Simulation summary

According to HSE, rubidium scandium neptunium sulfide (Rb2Sc2NpS6) in C2/m, no. 12 has a calculated smallest direct gap of 3.00 eV. According to r2SCAN+rVV10, rubidium terbium plutonium sulfide (Rb2Tb2PuS6) in C2/m, no. 12 has a magnitude of the Pu spin magnetic moment with spin-orbit coupling, excluding 4f moments of 3.86 μ_B. At the r²SCAN level, Ca3MgPd4 intermetallic in P4/mmm, no. 123 shows an unscreened Drude plasma energy of 5.10 eV, a smallest principal Drude plasma energy ħω_p of 4.80 eV, a ħω of the lowest plasmon of 9.38 eV, a localized surface plasmon resonance quality factor −ε1/ε2 at 633 nm of 1.3, a solar absorptance αs (opaque) of 29 % and a T_vis of a 10 nm film of 48 %. According to r²SCAN, Ti3Se3S in P63/m, no. 176 has a Drude plasma energy ħΩ_p of 1.74 eV, an rms electron group velocity at EF of 2.92 ×10⁵ m/s, a ρλ of 50.2 ×10⁻¹⁶ Ω m², a lowest plasma frequency ωp of 1.54 eV, a maximum plasma frequency of 1.83 eV and a ρλ product along the best axis of 45.4 ×10⁻¹⁶ Ω m².